Relaxed structures from a DFT study of P substituting for Si at the coincidence interface of tetragonal MoSi2(110) with Ti(0001)

They can include metastable forms and reference structures, such as a clean host or a free molecule. Learned potentials proposed many of the starting structures, and made any amorphous part.

A periodic cell (Mo24PSi47Ti36), relaxed in r2SCAN with the first 21 atoms held:
108
Lattice="9.0347 0 0 4.4959 7.8367 0 -0.3944 -0.2284 22.7739" pbc="T T T"
Ti 10.515 4.364 19.083
Ti 2.944 1.772 19.324
Ti 8.995 6.924 19.324
Ti 9.066 1.795 19.374
Ti 4.445 4.382 19.382
Ti 7.566 4.385 19.374
Ti 12.007 6.927 19.382
Ti 5.987 1.741 19.536
Ti 5.987 6.974 19.546
Si 1.507 1.673 21.552
Si 3.768 3.001 21.553
Si 8.192 3.019 21.574
Mo 10.505 4.358 21.635
Si 3.793 5.704 21.577
Si 8.194 5.726 21.552
Si 10.471 7.027 21.553
Mo 8.253 0.445 21.748
Mo 5.99 4.352 21.748
Mo 3.745 0.443 21.766
Si 5.981 1.738 21.974
Si 6.003 6.984 21.979
Si 9.787 3.943 1.083
Si 12.014 5.232 1.083
Si 3.04 0.035 1.238
Si 7.528 0.011 1.156
Si 5.239 1.308 1.239
Si 9.78 1.329 1.157
Mo 3.002 2.632 1.159
Mo 7.544 2.643 1.216
Si 5.253 3.939 1.156
Si 7.517 5.237 1.156
Mo 5.227 6.534 1.214
Mo 9.77 6.545 1.159
Mo 8.655 0.67 3.446
Si 1.884 1.991 3.422
Si 4.113 3.281 3.423
Si 8.645 3.281 3.449
Mo 6.385 4.589 3.446
Mo 10.9 4.587 3.429
Si 4.119 5.893 3.436
Si 8.658 5.895 3.422
Si 6.363 7.192 3.445
Si 10.886 7.187 3.423
Mo 4.14 0.672 3.457
Si 6.414 1.989 3.457
Si 3.024 0.026 5.692
Si 7.54 0.031 5.71
Si 0.731 1.322 5.712
Si 5.268 1.326 5.698
Mo 3.001 2.632 5.699
Mo 7.525 2.632 5.72
Si 5.276 3.94 5.71
Si 9.78 3.938 5.688
Si 2.974 5.229 5.683
Si 7.504 5.229 5.712
Mo 5.248 6.547 5.684
Mo 9.769 6.545 5.699
Mo 4.158 0.683 7.927
Si 4.139 5.905 7.901
Si 6.344 7.181 7.894
Mo 8.653 0.668 7.98
Si 1.87 1.984 7.982
Si 4.146 3.268 7.963
Si 8.634 3.275 8.05
Mo 6.383 4.589 7.98
Mo 10.9 4.588 7.967
Si 8.644 5.887 7.982
Si 10.89 7.222 7.963
Si 6.408 1.986 8.052
Si 2.983 0.002 9.93
P 2.996 5.243 9.978
Mo 5.221 6.531 10.14
Mo 3.001 2.664 10.154
Mo 9.796 6.53 10.153
Si 5.182 1.276 10.341
Mo 7.515 2.627 10.27
Si 9.778 3.938 10.34
Si 7.549 0.001 10.351
Si 0.807 1.253 10.369
Si 5.255 3.963 10.351
Si 7.481 5.329 10.369
Ti 3.001 5.244 12.329
Ti 3.007 0.016 12.358
Ti 6.022 0.07 12.537
Ti 1.424 2.601 12.546
Ti 4.554 2.604 12.535
Ti 8.957 5.192 12.546
Ti -0.01 0.065 12.589
Ti 6.044 5.211 12.59
Ti 7.511 2.625 12.827
Ti 10.554 4.388 14.73
Ti 3.005 1.687 14.755
Ti 4.468 4.365 14.774
Ti 6.037 7.004 14.805
Ti 8.951 7.019 14.755
Ti 12.004 6.956 14.775
Ti 5.967 1.73 14.88
Ti 9.017 1.728 14.88
Ti 7.483 4.376 14.88
Ti 1.508 2.61 17.034
Ti 3.028 5.26 17.032
Ti 9.007 5.261 17.034
Ti 2.957 -0.014 17.103
Ti 6.022 0.032 17.14
Ti 4.522 2.624 17.14
Ti 0.039 -0.028 17.154
Ti 7.472 2.601 17.187
Ti 5.988 5.299 17.154

A periodic cell (Mo24PSi47Ti36), relaxed in r2SCAN with the first 21 atoms held:
108
Lattice="9.0347 0 0 4.4959 7.8367 0 -0.3944 -0.2284 22.7739" pbc="T T T"
Ti 10.515 4.364 19.083
Ti 2.944 1.772 19.324
Ti 8.995 6.924 19.324
Ti 9.066 1.795 19.374
Ti 4.445 4.382 19.382
Ti 7.566 4.385 19.374
Ti 12.007 6.927 19.382
Ti 5.987 1.741 19.536
Ti 5.987 6.974 19.546
Si 1.507 1.673 21.552
Si 3.768 3.001 21.553
Si 8.192 3.019 21.574
Mo 10.505 4.358 21.635
Si 3.793 5.704 21.577
Si 8.194 5.726 21.552
Si 10.471 7.027 21.553
Mo 8.253 0.445 21.748
Mo 5.99 4.352 21.748
Mo 3.745 0.443 21.766
Si 5.981 1.738 21.974
Si 6.003 6.984 21.979
Si 9.787 3.941 1.083
Si 12.013 5.231 1.083
Si 3.04 0.034 1.239
Si 7.527 0.01 1.156
Si 5.238 1.307 1.24
Si 9.78 1.328 1.157
Mo 3.001 2.631 1.16
Mo 7.543 2.642 1.216
Si 5.252 3.938 1.156
Si 7.516 5.236 1.157
Mo 5.227 6.533 1.214
Mo 9.769 6.544 1.16
Mo 8.653 0.668 3.447
Si 1.883 1.989 3.424
Si 4.112 3.279 3.422
Si 8.643 3.278 3.447
Mo 6.384 4.587 3.447
Mo 10.899 4.585 3.428
Si 4.119 5.891 3.436
Si 8.656 5.893 3.424
Si 6.362 7.19 3.446
Si 10.885 7.185 3.422
Mo 4.139 0.67 3.458
Si 6.412 1.986 3.46
Si 3.024 0.023 5.697
Si 7.535 0.027 5.713
Si 0.727 1.317 5.711
Si 5.266 1.322 5.703
Mo 3.004 2.623 5.7
Mo 7.519 2.627 5.721
Si 5.272 3.935 5.713
Si 9.777 3.934 5.685
Si 2.973 5.227 5.679
Si 7.499 5.224 5.71
Mo 5.245 6.543 5.685
Mo 9.764 6.55 5.7
Mo 10.88 4.573 7.926
Si 4.15 5.908 7.894
Si 6.354 7.185 7.901
Mo 4.137 0.668 7.97
Mo 8.654 0.666 7.981
Si 1.858 1.989 7.964
Si 4.134 3.272 7.984
Mo 6.383 4.586 7.981
Si 8.645 5.87 7.964
Si 10.89 7.206 7.984
Si 6.408 1.983 8.051
Si 8.634 3.272 8.053
Si 3.015 5.251 9.934
P 3 0.009 9.972
Mo 5.273 6.558 10.14
Mo 3.002 2.61 10.155
Mo 9.752 6.554 10.154
Si 5.253 1.314 10.338
Mo 7.527 2.631 10.272
Si 9.849 3.977 10.346
Si 7.561 -0.053 10.371
Si 0.769 1.285 10.351
Si 5.215 3.997 10.371
Si 7.492 5.276 10.351
Ti 3.015 0.02 12.32
Ti 3.009 5.248 12.365
Ti 6.026 0.07 12.541
Ti 1.426 2.6 12.544
Ti 4.557 2.605 12.541
Ti 8.958 5.193 12.545
Ti 0.005 0.074 12.591
Ti 6.061 5.218 12.591
Ti 7.515 2.627 12.826
Ti 3.009 1.686 14.747
Ti 10.563 4.392 14.726
Ti 8.952 7.022 14.747
Ti 4.472 4.37 14.774
Ti 6.045 7.008 14.8
Ti 12.011 6.955 14.774
Ti 5.973 1.734 14.882
Ti 9.018 1.734 14.881
Ti 7.489 4.374 14.881
Ti 1.51 2.611 17.033
Ti 3.03 5.261 17.037
Ti 9.01 5.263 17.032
Ti 2.961 -0.012 17.097
Ti 6.025 0.033 17.14
Ti 4.524 2.625 17.14
Ti 0.041 -0.027 17.153
Ti 7.473 2.602 17.189
Ti 5.99 5.301 17.153

A periodic cell (Mo24PSi47Ti36), relaxed in r2SCAN with the first 21 atoms held:
108
Lattice="9.0347 0 0 4.4959 7.8367 0 -0.3944 -0.2284 22.7739" pbc="T T T"
Ti 10.515 4.364 19.083
Ti 2.944 1.772 19.324
Ti 8.995 6.924 19.324
Ti 9.066 1.795 19.374
Ti 4.445 4.382 19.382
Ti 7.566 4.385 19.374
Ti 12.007 6.927 19.382
Ti 5.987 1.741 19.536
Ti 5.987 6.974 19.546
Si 1.507 1.673 21.552
Si 3.768 3.001 21.553
Si 8.192 3.019 21.574
Mo 10.505 4.358 21.635
Si 3.793 5.704 21.577
Si 8.194 5.726 21.552
Si 10.471 7.027 21.553
Mo 8.253 0.445 21.748
Mo 5.99 4.352 21.748
Mo 3.745 0.443 21.766
Si 5.981 1.738 21.974
Si 6.003 6.984 21.979
Si 9.788 3.941 1.083
Si 12.015 5.23 1.083
Si 3.041 0.033 1.239
Si 7.529 0.009 1.157
Si 5.24 1.306 1.239
Si 9.781 1.327 1.157
Mo 3.003 2.63 1.159
Mo 7.545 2.641 1.216
Si 5.254 3.937 1.156
Si 7.518 5.235 1.158
Mo 5.228 6.533 1.214
Mo 9.771 6.544 1.16
Mo 8.656 0.665 3.448
Si 1.886 1.988 3.424
Si 4.117 3.278 3.421
Si 8.646 3.277 3.449
Mo 6.386 4.586 3.448
Mo 10.902 4.584 3.427
Si 4.121 5.889 3.436
Si 8.659 5.892 3.424
Si 6.365 7.188 3.446
Si 10.888 7.184 3.424
Mo 4.142 0.668 3.457
Si 6.415 1.985 3.459
Si 3.029 0.02 5.691
Si 7.539 0.026 5.718
Si 0.729 1.316 5.707
Si 5.271 1.321 5.703
Mo 3.007 2.625 5.696
Mo 7.524 2.627 5.72
Si 5.277 3.932 5.718
Si 9.781 3.934 5.686
Si 2.978 5.225 5.677
Si 7.505 5.221 5.715
Mo 5.251 6.54 5.69
Mo 9.77 6.544 5.7
Mo 4.159 0.681 7.932
Si 1.881 1.982 7.938
Mo 10.884 4.568 7.925
Si 4.152 5.905 7.9
Si 6.358 7.174 7.895
Mo 8.663 0.668 7.994
Si 4.139 3.269 7.992
Si 8.637 3.272 8.047
Mo 6.387 4.574 8.001
Si 8.643 5.883 7.981
Si 10.896 7.201 7.981
Si 6.415 1.977 8.062
Si 3.005 -0.016 9.945
Si 3.017 5.236 9.941
Mo 5.252 6.578 10.137
Mo 2.979 2.608 10.165
Mo 9.772 6.536 10.158
Mo 7.573 2.593 10.281
Si 9.833 4.003 10.331
Si 7.516 -0.07 10.351
P 0.809 1.224 10.401
Si 5.198 1.276 10.355
Si 5.227 3.978 10.379
Si 7.483 5.309 10.379
Ti 3.095 -0.04 12.385
Ti 2.995 5.247 12.377
Ti 1.383 2.577 12.491
Ti 4.507 2.609 12.538
Ti -0.015 0.102 12.557
Ti 6.027 0.068 12.553
Ti 6.022 5.246 12.602
Ti 8.957 5.184 12.558
Ti 7.431 2.677 12.83
Ti 2.969 1.698 14.747
Ti 10.553 4.366 14.72
Ti 4.473 4.358 14.783
Ti 6.007 7.025 14.804
Ti 8.955 7.012 14.763
Ti 12.011 6.954 14.77
Ti 5.932 1.727 14.878
Ti 8.986 1.746 14.855
Ti 7.464 4.406 14.884
Ti 1.494 2.606 17.032
Ti 3.019 5.262 17.033
Ti 9.008 5.255 17.034
Ti 2.948 -0.011 17.101
Ti 6.024 0.036 17.142
Ti 4.508 2.62 17.14
Ti 0.031 -0.018 17.152
Ti 7.459 2.606 17.181
Ti 5.98 5.311 17.158

A periodic cell (Mo24PSi47Ti36), relaxed in r2SCAN with the first 21 atoms held:
108
Lattice="9.0347 0 0 4.4959 7.8367 0 -0.3944 -0.2284 22.7739" pbc="T T T"
Ti 10.515 4.364 19.083
Ti 2.944 1.772 19.324
Ti 8.995 6.924 19.324
Ti 9.066 1.795 19.374
Ti 4.445 4.382 19.382
Ti 7.566 4.385 19.374
Ti 12.007 6.927 19.382
Ti 5.987 1.741 19.536
Ti 5.987 6.974 19.546
Si 1.507 1.673 21.552
Si 3.768 3.001 21.553
Si 8.192 3.019 21.574
Mo 10.505 4.358 21.635
Si 3.793 5.704 21.577
Si 8.194 5.726 21.552
Si 10.471 7.027 21.553
Mo 8.253 0.445 21.748
Mo 5.99 4.352 21.748
Mo 3.745 0.443 21.766
Si 5.981 1.738 21.974
Si 6.003 6.984 21.979
Si 9.787 3.94 1.083
Si 12.014 5.23 1.083
Si 3.04 0.032 1.239
Si 7.527 0.009 1.156
Si 5.239 1.306 1.239
Si 9.78 1.327 1.158
Mo 3.002 2.63 1.16
Mo 7.543 2.64 1.216
Si 5.253 3.937 1.157
Si 7.516 5.234 1.157
Mo 5.227 6.532 1.214
Mo 9.77 6.543 1.159
Mo 8.655 0.665 3.448
Si 1.884 1.987 3.425
Si 4.113 3.277 3.424
Si 8.644 3.276 3.45
Mo 6.384 4.585 3.448
Mo 10.899 4.582 3.427
Si 4.119 5.888 3.436
Si 8.656 5.89 3.421
Si 6.363 7.187 3.446
Si 10.885 7.182 3.424
Mo 4.139 0.667 3.456
Si 6.413 1.984 3.459
Si 3.023 0.018 5.69
Si 7.539 0.026 5.708
Si 0.729 1.316 5.718
Si 5.267 1.32 5.7
Mo 3.003 2.623 5.7
Mo 7.522 2.625 5.72
Si 5.275 3.931 5.715
Si 9.777 3.931 5.69
Si 2.974 5.222 5.678
Si 7.503 5.22 5.718
Mo 5.248 6.538 5.69
Mo 9.766 6.542 5.695
Mo 4.16 0.674 7.926
Mo 10.878 4.572 7.929
Si 4.147 5.893 7.897
Si 6.346 7.176 7.899
Si 10.884 7.195 7.941
Mo 8.646 0.659 7.995
Si 1.872 1.975 7.979
Si 6.406 1.978 8.047
Si 4.136 3.273 7.981
Mo 6.392 4.575 8
Si 8.644 5.878 7.991
Si 8.635 3.264 8.061
Si 2.996 -0.009 9.936
Si 3.02 5.218 9.952
Mo 5.217 6.554 10.136
Mo 3.007 2.633 10.16
Mo 9.805 6.546 10.163
Si 0.841 1.278 10.35
Si 5.169 1.298 10.327
Mo 7.527 2.564 10.28
P 7.584 -0.071 10.409
Si 5.235 3.982 10.376
Si 9.833 3.962 10.352
Si 7.49 5.312 10.375
Ti 3.009 0.029 12.368
Ti 3.005 5.2 12.402
Ti 6.071 0.097 12.491
Ti 4.566 2.602 12.545
Ti 8.988 5.23 12.542
Ti -0.03 0.101 12.563
Ti 1.414 2.599 12.553
Ti 6.03 5.261 12.598
Ti 7.503 2.725 12.833
Ti 10.541 4.382 14.738
Ti 8.975 7.047 14.744
Ti 3.006 1.713 14.758
Ti 4.489 4.357 14.782
Ti 6.025 7.036 14.798
Ti 12.008 6.951 14.764
Ti 5.976 1.727 14.87
Ti 9.006 1.732 14.872
Ti 7.489 4.426 14.88
Ti 1.505 2.608 17.037
Ti 3.03 5.262 17.036
Ti 9.01 5.278 17.035
Ti 2.96 -0.008 17.098
Ti 6.03 0.04 17.137
Ti 4.526 2.622 17.143
Ti 0.035 -0.02 17.153
Ti 7.473 2.616 17.179
Ti 5.987 5.313 17.157

A periodic cell (Mo24PSi47Ti36), relaxed in r2SCAN with the first 21 atoms held:
108
Lattice="9.0347 0 0 4.4959 7.8367 0 -0.3944 -0.2284 22.7739" pbc="T T T"
Ti 10.515 4.364 19.083
Ti 2.944 1.772 19.324
Ti 8.995 6.924 19.324
Ti 9.066 1.795 19.374
Ti 4.445 4.382 19.382
Ti 7.566 4.385 19.374
Ti 12.007 6.927 19.382
Ti 5.987 1.741 19.536
Ti 5.987 6.974 19.546
Si 1.507 1.673 21.552
Si 3.768 3.001 21.553
Si 8.192 3.019 21.574
Mo 10.505 4.358 21.635
Si 3.793 5.704 21.577
Si 8.194 5.726 21.552
Si 10.471 7.027 21.553
Mo 8.253 0.445 21.748
Mo 5.99 4.352 21.748
Mo 3.745 0.443 21.766
Si 5.981 1.738 21.974
Si 6.003 6.984 21.979
Si 9.786 3.94 1.083
Si 12.013 5.23 1.084
Si 3.039 0.033 1.239
Si 7.526 0.009 1.156
Si 5.238 1.306 1.239
Si 9.779 1.327 1.158
Mo 3.001 2.63 1.16
Mo 7.542 2.64 1.216
Si 5.251 3.937 1.156
Si 7.515 5.235 1.157
Mo 5.226 6.532 1.214
Mo 9.769 6.543 1.16
Mo 8.653 0.665 3.447
Si 1.881 1.987 3.424
Si 4.11 3.276 3.424
Si 8.642 3.276 3.447
Mo 6.382 4.585 3.447
Mo 10.897 4.582 3.428
Si 4.117 5.888 3.435
Si 8.655 5.89 3.423
Si 6.361 7.188 3.446
Si 10.883 7.182 3.424
Mo 4.137 0.667 3.458
Si 6.411 1.984 3.459
Si 3.022 0.02 5.695
Si 7.534 0.025 5.712
Si 0.726 1.318 5.713
Si 5.262 1.317 5.701
Mo 2.999 2.622 5.699
Mo 7.519 2.624 5.716
Si 5.271 3.931 5.712
Si 9.774 3.931 5.691
Si 2.969 5.222 5.68
Si 7.501 5.219 5.713
Mo 5.244 6.539 5.689
Mo 9.763 6.542 5.699
Mo 4.163 0.679 7.946
Mo 10.871 4.565 7.935
Si 4.141 5.9 7.901
Si 6.338 7.172 7.892
Mo 8.644 0.668 7.985
Si 1.868 1.972 7.983
Si 6.41 1.981 8.018
Si 4.128 3.275 7.972
Mo 6.383 4.572 7.985
Si 8.638 5.882 7.983
Si 10.893 7.194 7.972
Si 8.63 3.267 8.067
Si 2.95 -0.026 9.931
Si 3.001 5.236 9.948
Mo 5.242 6.536 10.136
Mo 3.019 2.608 10.16
Mo 9.764 6.562 10.159
Mo 7.481 2.6 10.28
Si 7.583 -0.074 10.353
Si 0.788 1.259 10.374
P 5.164 1.258 10.385
Si 5.214 4.019 10.353
Si 9.829 3.961 10.358
Si 7.483 5.297 10.375
Ti 2.942 -0.021 12.369
Ti 3.001 5.243 12.385
Ti 6.031 0.111 12.501
Ti 1.454 2.601 12.55
Ti 4.596 2.585 12.501
Ti 8.976 5.214 12.55
Ti -0.008 0.067 12.602
Ti 6.05 5.208 12.602
Ti 7.568 2.656 12.833
Ti 3.037 1.698 14.745
Ti 10.549 4.382 14.739
Ti 8.977 7.039 14.744
Ti 4.47 4.355 14.77
Ti 6.045 7.006 14.804
Ti 11.997 6.959 14.771
Ti 5.992 1.743 14.865
Ti 9.044 1.728 14.882
Ti 7.498 4.397 14.882
Ti 1.521 2.607 17.035
Ti 3.033 5.262 17.035
Ti 9.012 5.274 17.035
Ti 2.965 -0.01 17.099
Ti 6.028 0.039 17.139
Ti 4.532 2.624 17.139
Ti 0.04 -0.028 17.154
Ti 7.484 2.607 17.182
Ti 5.988 5.298 17.154

A periodic cell (Mo24PSi47Ti36), relaxed in r2SCAN with the first 21 atoms held:
108
Lattice="9.0347 0 0 4.4959 7.8367 0 -0.3944 -0.2284 22.7739" pbc="T T T"
Ti 10.515 4.364 19.083
Ti 2.944 1.772 19.324
Ti 8.995 6.924 19.324
Ti 9.066 1.795 19.374
Ti 4.445 4.382 19.382
Ti 7.566 4.385 19.374
Ti 12.007 6.927 19.382
Ti 5.987 1.741 19.536
Ti 5.987 6.974 19.546
Si 1.507 1.673 21.552
Si 3.768 3.001 21.553
Si 8.192 3.019 21.574
Mo 10.505 4.358 21.635
Si 3.793 5.704 21.577
Si 8.194 5.726 21.552
Si 10.471 7.027 21.553
Mo 8.253 0.445 21.748
Mo 5.99 4.352 21.748
Mo 3.745 0.443 21.766
Si 5.981 1.738 21.974
Si 6.003 6.984 21.979
Si 9.789 3.942 1.083
Si 12.015 5.231 1.083
Si 3.042 0.034 1.239
Si 7.529 0.01 1.157
Si 5.24 1.307 1.239
Si 9.782 1.328 1.157
Mo 3.003 2.631 1.16
Mo 7.545 2.642 1.216
Si 5.254 3.938 1.157
Si 7.518 5.236 1.157
Mo 5.229 6.533 1.214
Mo 9.771 6.545 1.16
Mo 8.658 0.667 3.447
Si 1.887 1.989 3.424
Si 4.117 3.279 3.423
Si 8.647 3.279 3.449
Mo 6.387 4.588 3.447
Mo 10.903 4.585 3.428
Si 4.122 5.891 3.437
Si 8.661 5.893 3.424
Si 6.366 7.19 3.445
Si 10.889 7.185 3.423
Mo 4.143 0.67 3.457
Si 6.416 1.986 3.457
Si 3.031 0.024 5.693
Si 7.54 0.029 5.713
Si 0.734 1.319 5.711
Si 5.273 1.323 5.703
Mo 3.008 2.627 5.7
Mo 7.527 2.628 5.715
Si 5.279 3.933 5.713
Si 9.786 3.936 5.688
Si 2.978 5.226 5.681
Si 7.507 5.224 5.711
Mo 5.253 6.543 5.689
Mo 9.774 6.545 5.699
Mo 4.17 0.682 7.937
Mo 10.877 4.567 7.947
Si 4.158 5.908 7.894
Si 6.355 7.181 7.901
Mo 8.657 0.673 7.984
Si 1.879 1.972 7.971
Si 4.139 3.277 7.983
Si 8.634 3.268 8.015
Mo 6.395 4.579 7.984
Si 8.644 5.89 7.971
Si 10.901 7.202 7.983
Si 6.415 1.983 8.066
Si 3.002 0.005 9.943
Si 3.054 5.269 9.941
Mo 5.255 6.544 10.138
Mo 2.986 2.654 10.158
Mo 9.786 6.512 10.158
Si 0.81 1.222 10.35
Mo 7.567 2.65 10.28
Si 7.46 5.336 10.349
Si 7.559 -0.03 10.373
Si 5.202 1.282 10.352
Si 5.239 3.978 10.373
P 9.864 3.982 10.384
Ti 3.007 0.015 12.376
Ti 3.032 5.261 12.388
Ti 6.009 0.037 12.539
Ti 1.394 2.612 12.506
Ti 4.52 2.604 12.538
Ti 8.955 5.155 12.506
Ti -0.004 0.074 12.596
Ti 6.058 5.207 12.597
Ti 7.456 2.591 12.834
Ti 2.976 1.692 14.748
Ti 10.554 4.386 14.719
Ti 8.942 6.989 14.747
Ti 4.48 4.356 14.778
Ti 6.019 6.992 14.811
Ti 12.003 6.969 14.779
Ti 5.932 1.709 14.877
Ti 9.019 1.734 14.871
Ti 7.49 4.373 14.871
Ti 1.499 2.611 17.034
Ti 3.026 5.258 17.033
Ti 9.004 5.253 17.034
Ti 2.956 -0.016 17.099
Ti 6.014 0.025 17.141
Ti 4.513 2.619 17.142
Ti 0.039 -0.026 17.157
Ti 7.462 2.595 17.18
Ti 5.989 5.297 17.157

A periodic cell (Mo24PSi47Ti36), relaxed in r2SCAN with the first 21 atoms held:
108
Lattice="9.0347 0 0 4.4959 7.8367 0 -0.3944 -0.2284 22.7739" pbc="T T T"
Ti 10.515 4.364 19.083
Ti 2.944 1.772 19.324
Ti 8.995 6.924 19.324
Ti 9.066 1.795 19.374
Ti 4.445 4.382 19.382
Ti 7.566 4.385 19.374
Ti 12.007 6.927 19.382
Ti 5.987 1.741 19.536
Ti 5.987 6.974 19.546
Si 1.507 1.673 21.552
Si 3.768 3.001 21.553
Si 8.192 3.019 21.574
Mo 10.505 4.358 21.635
Si 3.793 5.704 21.577
Si 8.194 5.726 21.552
Si 10.471 7.027 21.553
Mo 8.253 0.445 21.748
Mo 5.99 4.352 21.748
Mo 3.745 0.443 21.766
Si 5.981 1.738 21.974
Si 6.003 6.984 21.979
Si 9.78 3.946 1.083
Si 12.009 5.238 1.083
Mo 9.763 6.551 1.149
Si 3.032 0.039 1.242
Si 7.521 0.015 1.158
Si 5.231 1.314 1.24
Si 9.774 1.334 1.156
Mo 2.994 2.636 1.151
Mo 7.536 2.648 1.212
Si 5.245 3.943 1.156
Si 7.511 5.242 1.157
Mo 5.22 6.538 1.21
Mo 8.641 0.678 3.437
Si 1.869 1.996 3.423
Si 4.1 3.287 3.418
Si 8.63 3.288 3.444
Mo 6.372 4.597 3.436
Mo 10.887 4.596 3.414
Si 4.112 5.905 3.442
Si 8.642 5.904 3.422
Si 6.353 7.203 3.449
Si 10.872 7.197 3.419
Mo 4.125 0.679 3.453
Si 6.394 1.993 3.462
Si 2.997 0.034 5.716
Si 7.518 0.042 5.693
Si 0.717 1.327 5.722
Si 5.236 1.33 5.741
Mo 2.982 2.641 5.681
Mo 7.5 2.643 5.698
Si 5.253 3.95 5.688
Si 9.757 3.948 5.67
Si 2.961 5.246 5.662
Si 7.482 5.25 5.71
Mo 5.236 6.562 5.685
Mo 9.749 6.561 5.681
Si 4.11 3.298 7.947
Mo 10.855 4.594 7.887
Si 4.13 5.934 7.87
Mo 4.133 0.697 7.957
Mo 8.625 0.694 7.968
Si 1.868 1.975 7.973
Si 6.379 1.996 8.038
Si 8.613 3.291 7.999
Mo 6.361 4.6 7.959
Si 8.611 5.937 7.959
Si 10.876 7.227 7.96
Si 6.388 7.242 8.077
Si 2.969 5.274 9.911
Mo 2.975 2.725 10.128
Mo 9.791 6.533 10.129
Mo 5.164 6.55 10.14
Si 0.776 1.279 10.215
Si 5.173 1.302 10.246
Si 9.791 3.969 10.21
Si 7.446 5.364 10.171
Mo 7.501 2.669 10.27
Si 5.204 4.006 10.273
Si 7.505 -0.011 10.421
Ti 2.973 0.047 11.069
Ti 8.954 5.194 12.334
Ti 1.413 2.663 12.397
Ti 4.52 2.679 12.415
Ti 3.018 5.324 12.373
Ti 5.795 0.078 12.54
Ti 6.029 5.242 12.463
Ti 0.048 0.159 12.56
Ti 7.488 2.604 12.84
P 7.609 6.974 13.334
Ti 3.015 1.476 14.479
Ti 10.537 4.346 14.668
Ti 12.004 7.109 14.734
Ti 4.495 4.301 14.775
Ti 7.49 4.568 14.773
Ti 5.938 1.723 14.877
Ti 9.064 1.757 14.9
Ti 5.773 6.977 14.953
Ti 9.251 6.993 15.104
Ti 1.599 2.58 16.991
Ti 9.001 5.133 17.049
Ti 2.987 5.338 16.984
Ti 2.901 0.005 17.102
Ti 4.469 2.518 17.106
Ti 7.443 2.691 17.14
Ti 0.004 -0.03 17.212
Ti 6.166 0.11 17.225
Ti 6.014 5.264 17.153

A slab (Mo24PSi47Ti36, net moment 8.2 μB), relaxed in r2SCAN with the first 21 atoms held:
108
Lattice="9.0347 0 0 4.4959 7.8367 0 0 0 33.43" pbc="T T F"
Ti 10.516 4.363 13.016
Ti 2.945 1.771 13.257
Ti 9.066 1.794 13.306
Ti 4.446 4.381 13.315
Ti 7.566 4.384 13.306
Ti 8.995 6.923 13.257
Ti 12.007 6.926 13.315
Ti 5.987 1.74 13.469
Ti 5.987 6.973 13.479
Si 1.507 1.672 15.484
Si 3.769 3 15.485
Si 8.193 3.018 15.507
Si 3.794 5.703 15.51
Si 8.194 5.725 15.484
Si 10.472 7.026 15.485
Mo 10.506 4.357 15.568
Mo 3.746 0.442 15.699
Mo 8.253 0.444 15.681
Mo 5.991 4.351 15.681
Si 5.982 1.737 15.907
Si 6.004 6.983 15.912
P 2.162 1.305 4.987
Ti 4.254 2.478 6.326
Ti 0.194 0.136 6.366
Ti 9.018 5.238 6.511
Ti 7.445 2.647 6.593
Ti 5.988 5.162 6.612
Ti 12.055 5.31 6.595
Ti 10.577 7.835 6.611
Ti 10.494 2.755 6.727
Ti 7.586 7.74 6.666
Ti 8.934 1.673 8.725
Ti 5.889 1.805 8.679
Ti 4.465 4.204 8.656
Ti 7.573 4.39 8.711
Ti 10.493 4.5 8.749
Ti 5.9 6.974 8.735
Ti 12.134 7.051 8.686
Ti 3.035 1.719 8.774
Ti 9.059 6.916 8.757
Ti 10.495 2.604 10.95
Ti 8.969 5.245 11.021
Ti 3.052 5.273 10.993
Ti 6.038 0.054 11.075
Ti 4.535 2.616 11.077
Ti 7.462 2.601 11.108
Ti 5.985 5.279 11.087
Ti 4.547 7.831 11.101
Ti 7.434 7.787 11.068
Si 9.394 3.713 17.793
Si 11.622 5.004 17.793
Si 4.845 1.078 17.946
Si 9.387 1.1 17.865
Mo 2.608 2.402 17.858
Mo 7.151 2.414 17.918
Si 4.858 3.709 17.866
Si 7.124 5.008 17.865
Mo 4.833 6.304 17.919
Mo 9.376 6.316 17.858
Si 7.139 7.639 17.95
Si 11.629 7.617 17.866
Mo 8.261 0.438 20.146
Si 1.489 1.759 20.134
Si 3.72 3.051 20.132
Mo 5.989 4.36 20.146
Mo 10.509 4.359 20.128
Si 8.261 5.665 20.133
Si 10.492 6.957 20.132
Mo 3.743 0.44 20.158
Si 6.011 1.754 20.162
Si 8.257 3.054 20.15
Si 3.728 5.664 20.156
Si 5.969 6.962 20.163
Si 4.858 1.086 22.432
Si 9.387 1.092 22.415
Mo 2.603 2.405 22.393
Mo 7.132 2.403 22.39
Si 4.867 3.709 22.403
Si 9.394 3.713 22.403
Si 7.117 5.011 22.415
Si 11.625 5.005 22.408
Mo 4.859 6.319 22.411
Mo 9.376 6.31 22.393
Si 7.116 7.627 22.414
Si 11.634 7.625 22.403
Mo 8.254 0.444 24.635
Mo 3.768 0.454 24.607
Mo 5.991 4.351 24.635
Mo 10.51 4.359 24.648
Si 1.509 1.723 24.721
Si 6.004 1.75 24.661
Si 3.715 3.043 24.694
Si 8.251 3.051 24.666
Si 3.753 5.679 24.697
Si 8.24 5.701 24.721
Si 5.988 6.973 24.732
Si 10.483 6.957 24.694
Mo 7.106 2.388 26.793
Si 4.851 1.081 26.862
Si 9.331 1.109 26.932
Mo 2.585 2.413 26.867
Si 4.898 3.699 26.895
Si 9.355 3.69 26.897
Si 7.104 4.954 26.932
Si 11.626 5.005 26.883
Mo 4.868 6.324 26.858
Mo 9.374 6.29 26.867
Si 11.641 7.656 26.895
